Simulation summary

[r²SCAN] CrTiO4 [I41md]: magnetic moment = 0.33 μ_B/atom
[r2SCAN+U] BaLa2MnO6 (barium lanthanum manganese oxide) [No. 63]: magnetic moment = 0.00 μ_B/atom